Computed values

| compound | symmetry | system | functional | remark | result |
|---|---|---|---|---|---|
| Al3ScO6 | R-3 | - | DD-r²SCANH | - | calculated band gap 7.6 eV |
| ordered ZrSe2.5S0.5 | No. 6 | - | GFN1-xTB (tight binding) | - | lowest optical phonon at the zone centre (negative if imaginary) 44.11 cm⁻¹ |
| SrAu2Se2 | No. 15 | - | DFT (LDA) | - | hole mass (harmonic mean over directions) 0.752 m_e |
| ordered HfSe2.5S0.5 | No. 6 | - | r²SCAN+rVV10 | doubtful: it includes the strain energy of another functional's geometry | formation energy -1.2 eV/atom |
| C10H14O4Pt | P-1 | -1% biaxial strain in the (001) plane | r²SCAN+rVV10 | - | mean electron effective mass 2.38 m_e |
| NbSnPtTe6 | No. 146 | +1% biaxial strain in the (0001) plane | rVV10 | - | volume 31 Å³/atom |
| SiI3F | No. 62 | at 4.5 GPa | rVV10 | doubtful | mean electron effective mass 0.65 m_e |
| ordered In0.25Ga0.5Al0.25P | No. 82 | - | DFT (PBEsol) | - | volume 21 Å³/atom |